Compound & Symmetry & Case & Method & Remark & Result \\
\hline
wurtzite gallium nitride & - & (P_N–P_N) defect complex, ground-state configuration in each charge state & DD-r2SCAN & not checked against measurements & algebraically smallest eigenvalue of Pij, the elastic dipole tensor, in the 0 charge state (positive if the crystal expands) 35.3 eV; intermediate principal elastic dipole component, charge 0 (sign convention: positive = expansive) 36.4 eV; highest principal component of the elastic dipole tensor, P_max (charge state 0, positive for expansion of the host) 39.2 eV \\
InGaZnO4 (amorphous, quench rate = 3 K/ps) & - & In atom (bonded to 6 O at 2.08 to 2.34 Å), pristine, quenched model 7 & r2SCAN meta-GGA & such values missed their lab check, which had only other elements; a learned potential made the glass & indium-115 quadrupolar coupling C_Q -225 MHz; EFG asymmetry parameter η 0.34 \\
the aqueous oxidation of the Si-Si bond of SiH2(OH)-Si(SiH3)3 (a cluster model of silicon) by HO2⁻ & - & 3 further explicit waters, etchant at 1 mol/L, multistep oxidation & ωB97M-V/SMD//B3LYP-D4 & this method missed its lab check & E_elec(RC) rel. to isolated reactants -74.6 kJ/mol; electronic energy of TS1 (Si–O bond formation) relative to the isolated reactants -46.1 kJ/mol; ΔEel(separated reactants → intermediate adduct) -77.5 kJ/mol; electronic energy of the second transition state relative to the separated reactants (Si-O forms, Si-Si breaks and O-O breaks) -57.3 kJ/mol; electronic energy change from the isolated reactants to the product complex -574.6 kJ/mol \\
amorphous gallium zinc oxide with an atomic Ga:Zn ratio of 1:5 & - & O atom (bonded to 2 Ga and 1 Zn; 2.53 Å from the defect) at an O vacancy holding two H (charge +2; as one H on metal and a hydroxyl; the missing O was bonded to 2 Ga and 1 Zn; nearest metals Ga at 1.4 Å, Zn at 1.9 Å, Ga at 2.3 Å, Zn at 3.6 Å and Zn at 3.6 Å) & r2SCAN meta-GGA & such values missed their lab check; a learned potential made the glass; includes a lasting rearrangement of the glass & oxygen-17 quadrupolar coupling C_Q 5.57 MHz; EFG asymmetry parameter η 0.14 \\
the gas-phase reaction Zn(nPr)Cl → ZnCl + nPr & - & - & a collision-limit estimate on PBE0-D3(BJ) & not checked against measurements & common logarithm of an upper bound on the high-pressure-limit rate constant in s⁻¹ at 200 °C -12.3; common logarithm of an upper bound on the high-pressure-limit rate constant in s⁻¹ at 300 °C -6.9; common logarithm of an upper bound on the high-pressure-limit rate constant in s⁻¹ at 400 °C -3.1 \\
zinc blende Ga0.75Sc0.25N with B on 2.08% of the cation sites & - & stress-free, one quasi-random Ga35Sc12BN48 cell & r2SCAN+rVV10 & - & V per cation 23.77 Å3 \\
*CH3CH(CH2)NCHCNC(CH2)CH2 → *CH3CH(CH)NCHCNC(CH2)CH2 + *H over Ni(111) & - & - & harmonic transition-state theory on RPBE//rev-vdW-DF2 & - & 200 °C forward rate constant, log10(k/s⁻¹) 9.1; 300 °C forward rate constant, log10(k/s⁻¹) 9.8; 400 °C forward rate constant, log10(k/s⁻¹) 10.4; base-10 logarithm of the per-site reverse rate constant in s⁻¹ at 300 °C and unit coverages 8.0 \\
EtCp adsorbed on Co(0001) & - & - & rev-vdW-DF2 & - & adsorbate net charge from Bader charge analysis -0.48 e; change in work function due to adsorption of one adsorbate per 0.85 nm² -1.15 eV; highest harmonic wavenumber of the adsorbate 3078 cm⁻¹ \\
pseudomorphic Co film on Ni(100) & - & - & DFT (PBEsol) & the same calculation in r2SCAN+rVV10 missed its lab check on wetting; the program warned about an electronic state & energy per atom to add ML 2, referenced to strain-free bulk metal -0.01 eV; energy per atom to add ML 3, referenced to strain-free bulk metal 0.01 eV \\
gaseous BH3(CO) & - & name: carbonyltrihydridoboron & CCSD(T)//ωB97X-D3(BJ) & not checked against measurements & vertical ionization potential 12.25 eV; first adiabatic ionization energy (cation relaxes to a rearranged structure) 10.55 eV; adiabatic electron affinity Eea 0.12 eV; anion vertical electron detachment energy (VEDE) 1.20 eV \\
noncentrosymmetric orthorhombic Pca2₁ polymorph of Hf0.5Zr0.5O2 & - & (001) epitaxial film, biaxial strain of +1%, alloy modelled by one Hf16Zr16O64 SQS, spatially uniform switching by oxygen transit through the metal planes, via Pbcm & DFT (PBEsol) & not checked against measurements & switching barrier Eb 154.8 meV per formula unit; switched charge density along c divided by two (Ps) 68.0 μC cm⁻² \\
amorphous organosilicate dielectric (SiCOH) with a CH2 bridge fraction of 0.25 (model composition Si32C16O48H32) & - & reaction Si-O + H2O → Si-OH + H-O of one molecule with one Si-O bond, for one 1.63 Å Si–O bond selected for low transition-state energy, attacked Si coordinated by 3 O and 1 C, leaving O by 2 Si, Si–O–Si angle 138° & r2SCAN+rVV10 & the glass is a bond-switching model; the highest of 2 saddles & theoretical transition-state band gap at Γ 5.41 eV \\
Al3Sc (scandium trialuminide) & #221 & (111) superlattice extrinsic stacking fault, two-layer fault, R = 1/3[-1-12] per layer & LDA on r2SCAN geometries & the same calculation in r2SCAN missed its lab check & fault energy per unit area 176 mJ/m² \\
Mg-for-Ni substitution at the (110) twin interface in MnP-type NiSi & - & 1 solute atom per 0.68 nm² & r2SCAN meta-GGA & not checked against measurements; the fracture surfaces are metastable & solute-induced change in the work of separation per solute atom in the Rice-Wang model, lowest-energy site on either fracture surface (negative = embrittling) -2.34 eV; work of separation with solute minus that without, per area (solute at the most stable site of either fracture surface) -0.55 J/m2; free-surface segregation energy ΔE_seg^FS in NiSi, relative to the solute on a substitutional bulk site, for the most stable site on either fracture surface (negative = segregation favored) -3.20 eV \\
the gas-phase ion-pair formation e⁻ + HfCl(NH2) → Hf(NH2)⁺ + Cl⁻ + e⁻ & - & - & PBE0-D3(BJ)//ωB97X-D3(BJ) & not checked against measurements; the spin-orbit correction may lower a closed shell slightly too much & thermodynamic energy threshold E_thr at 0 K 7.93 eV \\
Si(100)-(2×1), with one OH and one H on each dimer, and every OH on the same side of the row & - & band of the Hf-N stretch of N bonded to two C and Hf (mixed with the rock of CH3 bonded to N; 3 modes per cell) at the reacting site after the step O-H* + Hf(NEtMe)4 → O-Hf(NEtMe)3* + HNEtMe, 1.2 nm² cell & DFT (PBEsol) & not checked against measurements; the product may have lower forms; rough, from few k-points & IR band intensity per simulation cell (sum over both field directions parallel to the surface) 91 km/mol \\
Sn-doped 3C-SiC (F-43m) with 3.7% of the Si sites substituted (1.8×10²¹ cm⁻³) & - & periodic dopants in charge state q = 0, undoped lattice parameters from r2SCAN, w/o SOC & TASK on r2SCAN geometries & the same calculation in HSE06 missed its lab check & theoretical doped-minus-undoped band gap difference using the host-like band edges -0.043 eV \\
Al & Fm-3m & cleavage through a sheet of Y on Al sites in the (111) plane, 3.63 Y per nm² or 1 per 4 primitive cells of the plane, neutral cell, cut between atomic planes 2.30 Å apart & r2SCAN+rVV10 on r2SCAN geometries & not checked against measurements & change in rigid work of separation per Y atom relative to the pure crystal -0.09 eV; rigid-block cohesive strength estimated at the separation of maximum traction in r2SCAN 12.9 GPa; relative shift of the maximum traction from the pure-crystal value, estimated at the opening of maximum traction in r2SCAN -7.6 % \\
O adatom on the Ir(211) surface with an initial O areal density of 7.7 nm⁻² & - & 1.82 nm² surface supercell & rev-vdW-DF2 & this method missed its lab check on clean surfaces; the clean surface's cell may differ in width & adsorption energy penalty vs. the clean surface (positive = weaker binding) 1.28 eV \\
oxygen-deficient tetragonal HfO2 (P42/nmc), 4.69% of O sites vacant with no charge compensation & - & Hf32O61 periodic cell, no epitaxial constraint, relaxed lattice & r2SCAN meta-GGA & not checked against measurements; the tetragonal cell is distorted, and is tetragonal only on average & theoretical band gap (counting any defect levels) 1.46 eV \\
an interstitial N2 molecule in amorphous In-Ga-Zn oxide (In:Ga:Zn = 1:4:1) & - & charge 0, as an N2 molecule, with N bonded to no metal, and N bonded to no metal & r2SCAN meta-GGA & a learned potential made the glass & N–N bond length 1.097 Å; wavenumber of the highest harmonic normal mode of the defect in a frozen host 2349 cm⁻¹; avg. Bader charge per atom of that N -0.07 e \\
non-crystalline In–Ga–Zn oxide with [In]:[Ga]:[Zn] = 2:1:1 & - & In atom (bonded to 6 O; to 5 O without the defect; 3.63 Å from the defect) at an O vacancy holding one H (charge +1; as H on metal; the missing O was bonded to 1 In, 1 Ga and 1 Zn; nearest metals Ga at 1.7 Å, Zn at 2.1 Å, In at 2.1 Å, In at 3.6 Å and In at 3.8 Å) & r2SCAN meta-GGA & not checked against measurements; a learned potential made the glass; without the cell's charged background, about 0.2 eV higher per unit of positive charge; with the core hole its sign may differ & initial-state indium 1s core-electron binding energy minus its mean value in the film without defects 0.05 eV; initial-state indium 1s core-electron binding energy minus that of the same atom without the defect 0.19 eV \\
zinc-blende SiGe & F-43m & Nb on Si's site, an ordered alloy, net spin 0 μB at charge +1 and 1 μB at charge 0 & DD-r2SCAN & - & ΔQ (+1/0) 10.71 amu^½ Å; largest shift in atomic position between the relaxed +1 and 0 charge states 0.86 Å \\
one Cl atom replacing one O atom in amorphous In-Ga-Zn oxide (In:Ga:Zn atomic ratio 1:3:2) & - & O site, original bond lengths Ga–O 1.84 Å, Zn–O 1.98 Å, Ga–O 2.01 Å, Zn–O 2.16 Å & DD-PBE0 & a learned potential made the glass; not checked against measurements; one site in one model; a lower form of another sort isn't counted & O-vacancy filling reaction energy vs. ½Cl2 (q_empty = 0, q_filled = +1, EF at CBM, favorable below zero) -0.23 eV; O-vacancy filling reaction energy vs. ½Cl2 (q_empty = +2, q_filled = +1, EF at CBM, favorable below zero) -1.19 eV \\